First-principles data

[MACE-MPA-0 (machine-learned potential)] monoclinic NiSi2P3 in Cc: K_0 = 98 GPa
[PET-OMat-S (machine-learned potential)] monoclinic Ca4NiPd3Zn2 in C2: K_0 = 58 GPa
[GGA-PBEsol] tetragonal Pt8Cu in I4/mmm, in the unit cell of Rh8Cu: K_0 = 442 GPa
[PET-OMat-S (machine-learned potential)] tetragonal VPt8 in I4/mmm: K_0 = 241 GPa